Simulation summary

formula  theory  remark  Cahill-Pohl minimum thermal conductivity at 300 K [W/(m K)]  Cahill-Pohl minimum thermal conductivity at high temperature [W/(m K)]  longitudinal speed of sound [km/s]  transverse speed of sound [km/s]
amorphous (In2O3)0.905(SiO2)0.095  r²SCAN+rVV10  a learned potential made the glass  0.89  0.99  4.99  2.50
amorphous Si0.49Y0.3Al0.21O1.31N0.29  r²SCAN+rVV10  a learned potential made the glass  1.1  1.4  6.33  3.49
amorphous Hf48Y33Si19 oxide  r²SCAN+rVV10  a learned potential made the glass  0.93  1.0  5.04  2.64
amorphous B56Si44 oxynitride with 6% N  r²SCAN+rVV10  a learned potential made the glass  0.96  1.1  5.01  2.90
amorphous (La2O3)0.681(SiO2)0.319  r²SCAN+rVV10  a learned potential made the glass  0.73  0.79  4.53  2.24
amorphous (Al2O3)0.37(TiO2)0.63  r²SCAN+rVV10  a learned potential made the glass  1.3  1.7  7.38  3.89
amorphous Al45Si43P12 oxide  r²SCAN+rVV10  a learned potential made the glass  1.1  1.3  6.20  3.65
amorphous Ag16Si26S58 (at.%)  r²SCAN+rVV10  a learned potential made the glass; its conductivities tend to be high  0.50  0.52  3.66  1.91
amorphous (HfO2)0.503(SiO2)0.38(Al2O3)0.061(Y2O3)0.056  r²SCAN+rVV10  a learned potential made the glass  0.95  1.1  4.99  2.64
amorphous (Al2O3)0.613(ZrO2)0.29(SiO2)0.097  r²SCAN+rVV10  a learned potential made the glass  1.3  1.7  7.40  3.98
amorphous In17Sb12Te63Se8 (at.%)  r²SCAN+rVV10  a learned potential made the glass; its conductivities tend to be high  0.24  0.25  2.30  1.23
amorphous In55Zn24Zr21 oxide  r²SCAN+rVV10  a learned potential made the glass  0.89  1.0  5.02  2.46
amorphous Zr67Lu33 oxynitride with 50% N  r²SCAN+rVV10  a learned potential made the glass  0.90  1.0  5.16  2.68
amorphous (SnO2)0.54(ZnO)0.23(ZrO2)0.14(WO3)0.09  r²SCAN+rVV10  a learned potential made the glass  0.94  1.1  5.12  2.65
amorphous (ZnO)0.644(Ga2O3)0.149(SnO2)0.207  r²SCAN+rVV10  a learned potential made the glass  0.99  1.1  5.24  2.64
amorphous Ge15P15Se35Te35  r²SCAN+rVV10  a learned potential made the glass; its conductivities tend to be high  0.25  0.25  2.16  1.18